Simulation summary

Formula & Space group & Functional & Remark & Result \\
\hline
BeGeAs$_2$ & I$\bar{4}$2d & r²SCAN & - & lattice thermal conductivity in its best direction at 300 K by the Boltzmann equation in r2SCAN 46.39 W/(m K) \\
Fe$_3$Co$_5$ & Cmmm & r2SCAN+DMFT at 600 K with a fixed double counting, paramagnetic, with an assumed rate for phonons & - & resistivity at 600 K by DMFT 69 μΩ cm; Seebeck coefficient at 600 K by DMFT 0.0 μV/K \\
CaGeO3 perovskite & Pnma & DD-r2SCANH with spin-orbit coupling & - & calculated band gap 5.01 eV \\
YTh$_3$ & C2/m & Ziman's formula (on r2SCAN's electron-phonon coupling, with PBEsol's spin-orbit correction) & - & rise of the phonon-limited resistivity with temperature at 300 K in r2SCAN, with any correction for spin-orbit coupling 0.341 % per K \\
Nd(HCO$_2$)(SO$_4$)·H$_2$O & P4$_1$ & r²SCAN & - & formation energy -1.77 eV/atom \\
NdOCl & P4/nmm & HSE06 & 4f moments left out & net magnetic moment 0.00 μB/atom \\
BiCu$_3$Co$_4$O$_{12}$ & Im$\bar{3}$ & r2SCAN+U+rVV10 & - & bulk modulus 221 GPa \\
CrPSe$_2$S$_2$ & C2/m & r2SCAN+rVV10 & - & net magnetic moment 0.00 μB/atom \\
Sc$_2$SbTe & P6$_3$/mmc & Meep, on r2SCAN & - & wire-grid extinction ratio at 365 nm 24.7 dB; wire-grid transmittance at 365 nm 66 % \\
KNaMg2Si4O10F2 & C2/m & r2SCAN, of the electrons alone, at long wavelengths & - & birefringence 0.025; refractive index 1.539 \\
ordered Mg$_{0.75}$Zn$_{0.25}$O & Pm$\bar{3}$m & r2SCAN, of the electrons alone, at long wavelengths & - & birefringence 0.000; refractive index 1.852 \\
Sr$_2$PbO$_4$ & Pbam & an optimally tuned hybrid (PBE-based) & - & tuned share of exact exchange at short range 19.5 %; spread of the Wannier function that it's tuned on 1.21 Å² \\